DFT results

Task: estimate the GAM result for K substituting for Sr (site 2 of 2) in α-SrSiO3 (C2/c) (1 in 6) (remark: doubtful: it includes the strain energy of another functional's geometry).
Answer: substitution energy 4.65 eV